DFT results

1. orthorhombic K4Cu2SbAs (Amm2, No. 38): r²SCAN+rVV10 largest phonon frequency in the Brillouin zone 286 cm-1, highest LO phonon frequency at Γ 286 cm-1, ⟨ωph⟩ 113 cm-1, θD (from mean phonon frequency) 216 K, largest phonon band gap 71 cm-1, ZPVE 20.9 meV/atom
2. monoclinic InTaO4 (C2/m, No. 12): r2SCAN largest phonon frequency in the Brillouin zone 996 cm-1, highest LO phonon frequency at Γ 996 cm-1, ⟨ωph⟩ 360 cm-1, θD (from mean phonon frequency) 690 K, largest phonon band gap 39 cm-1, ZPVE 66.9 meV/atom
3. tetragonal EuFe4Al8 (I4/mmm, No. 139): r2SCAN largest phonon frequency in the Brillouin zone 388 cm-1, ⟨ωph⟩ 238 cm-1, θD (from mean phonon frequency) 457 K, largest phonon band gap 0 cm-1, ZPVE 44.3 meV/atom, constant-volume specific heat capacity at 298 K 0.488 J g⁻¹ K⁻¹
4. rhombohedral BaCaF2 (R-3m, No. 166): r2SCAN (remark: may be too low, without LO-TO splitting) largest phonon frequency in the Brillouin zone 344 cm-1